Q: What does PBEsol+D3 give for Al3InP2AsSb in P1 (remark: doubtful: it includes the strain energy of another functional's geometry)?
A: The energy of mixing from In4P2AsSb and Al4P2AsSb in the I-4 structure is -0.453 meV/atom.